DFT results

Co₂GeS₂Se (space group P2₁) by LDA (remark: doubtful: the gap is so narrow that the bands may be crossed or inverted) → computed band gap 0.04 eV
Bi₂O₂Se (space group I4/mmm), uniaxial strain ∥ [001]: -3% by revPBE → computed band gap 0.45 eV
HfP₂S₆ (space group Fdd2) by TPSS → computed band gap 2.49 eV
lead zirconium oxide (PbZrO₃) (space group Pm-3m), at the lattice parameters of PbTiO₃ by PBEsol → computed band gap 2.34 eV